DFT results

At the HSE06 (partly with r2SCAN force constants) + T-matrix and Boltzmann transport level, an oxygen interstitial in 3C-SiC (N_defect = 1E+20 cm-3, zero defect charge) (remark: the same calculation in r2SCAN missed its lab check; from a small supercell, whose images affect the defect strongly; rough, as an atom is too loosely held to be harmonic) shows a lattice thermal conductivity at 300 K (with only the defect's force-constant change, as if it had no mass) of 220 W/(m K). According to HSE06 hybrid DFT, an arsenic dopant on an oxygen site in α-quartz SiO2 (lowest-energy configuration for each charge state) (remark: not checked against measurements) has a relaxation volume (charge -1, Fermi level at the valence band top) of 37.3 Å³, a relaxation volume (charge -1, Fermi level at the conduction band bottom) of 20.5 Å³, a slope of the formation energy with tensile biaxial strain in the (001) plane (charge -1, Fermi level at the valence band top) of -150 meV/%, a slope of the formation energy with tensile strain under uniaxial stress along [100] (charge -1, Fermi level at the valence band top, minimum over orientations) of -100 meV/% and a slope of the formation energy with tensile strain under uniaxial stress along [100] (charge -1, Fermi level at the valence band top, maximum over orientations) of -57 meV/%.